- IrSi (space group Pnma), hydrogen hopping between interstitial positions, over-barrier hopping only, direction not stated: r²SCAN + harmonic transition-state theory (remark: not checked against measurements) ratio of deuterium's diffusivity to hydrogen's (100 °C) 1.04, ratio of deuterium's diffusivity to hydrogen's (400 °C) 0.84, ratio of deuterium's diffusivity to hydrogen's (800 °C) 0.77
- WC (space group P-6m2), hydrogen hopping between interstitial positions, over-barrier hopping only, direction not stated: r²SCAN + harmonic transition-state theory (remark: not checked against measurements) ratio of deuterium's diffusivity to hydrogen's (100 °C) 0.32, ratio of deuterium's diffusivity to hydrogen's (400 °C) 0.51, ratio of deuterium's diffusivity to hydrogen's (800 °C) 0.61
- AlOs (space group Pm-3m), hydrogen hopping between interstitial positions, without tunneling correction: r²SCAN + harmonic transition-state theory (remark: not checked against measurements) ratio of deuterium's diffusivity to hydrogen's (100 °C) 0.58, ratio of deuterium's diffusivity to hydrogen's (400 °C) 0.66, ratio of deuterium's diffusivity to hydrogen's (800 °C) 0.69
- MoP (space group P-6m2), hydrogen hopping between interstitial positions, over-barrier hopping only, direction not stated: r²SCAN + harmonic transition-state theory (remark: not checked against measurements) ratio of deuterium's diffusivity to hydrogen's (100 °C) 0.45, ratio of deuterium's diffusivity to hydrogen's (400 °C) 0.60, ratio of deuterium's diffusivity to hydrogen's (800 °C) 0.66
- Os (space group P63/mmc), hydrogen hopping between interstitial positions, over-barrier hopping only, direction not stated: r²SCAN + harmonic transition-state theory (remark: this method missed its lab check on activation energies) ratio of deuterium's diffusivity to hydrogen's (100 °C) 1.62, ratio of deuterium's diffusivity to hydrogen's (400 °C) 1.02, ratio of deuterium's diffusivity to hydrogen's (800 °C) 0.84
- AlTiN2 (space group I41/amd), hydrogen hopping between interstitial positions, over-barrier hopping only, direction not stated: r²SCAN + harmonic transition-state theory (remark: not checked against measurements; most of the impurity would be trapped at vacancies, so a measured diffusivity would be lower) ratio of deuterium's diffusivity to hydrogen's (100 °C) 0.46, ratio of deuterium's diffusivity to hydrogen's (400 °C) 0.60, ratio of deuterium's diffusivity to hydrogen's (800 °C) 0.66
- Nb (space group Im-3m), hydrogen hopping between interstitial positions, without tunneling correction: r²SCAN + harmonic transition-state theory (remark: this method missed its lab check on activation energies; rough, as the barrier is comparable to kT) ratio of deuterium's diffusivity to hydrogen's (100 °C) 0.65, ratio of deuterium's diffusivity to hydrogen's (400 °C) 0.70, ratio of deuterium's diffusivity to hydrogen's (800 °C) 0.71
- TaB2 (space group P6/mmm), H migration by the interstitial mechanism, no tunneling, direction unspecified: r²SCAN + harmonic transition-state theory (remark: not checked against measurements; the real crystal is probably full of vacancies, unlike this ideal one; most of the impurity would be trapped at vacancies, so a measured diffusivity would be lower) ratio of deuterium's diffusivity to hydrogen's (100 °C) 0.76, ratio of deuterium's diffusivity to hydrogen's (400 °C) 0.74, ratio of deuterium's diffusivity to hydrogen's (800 °C) 0.72
- RuTi (space group Pm-3m), H migration by the interstitial mechanism, no tunneling: r²SCAN + harmonic transition-state theory (remark: not checked against measurements) ratio of deuterium's diffusivity to hydrogen's (100 °C) 0.77, ratio of deuterium's diffusivity to hydrogen's (400 °C) 0.73, ratio of deuterium's diffusivity to hydrogen's (800 °C) 0.72
- AlTi2N (space group P63/mmc), hydrogen hopping between interstitial positions, over-barrier hopping only, direction not stated: r²SCAN + harmonic transition-state theory (remark: not checked against measurements) ratio of deuterium's diffusivity to hydrogen's (100 °C) 1.07, ratio of deuterium's diffusivity to hydrogen's (400 °C) 0.84, ratio of deuterium's diffusivity to hydrogen's (800 °C) 0.77